First-principles data

Compound & Space group & Case & Functional & Result \\
\hline
HP1-S$_2$Si & - & -2.4% uniaxial strain along [001] & rev-vdW-DF2 & calculated direct band gap 3.060 eV \\
CrFeV$_2$ & Fm-3m & - & MACE-MPA-0 (machine-learned potential) & bulk modulus K 239 GPa \\